| compound | symmetry | case | functional | calculated energy gap [eV] |
|---|---|---|---|---|
| Ti3Co7 | C2/m, no. 12 | under 2.5 GPa | r2SCAN-L | 0.0 |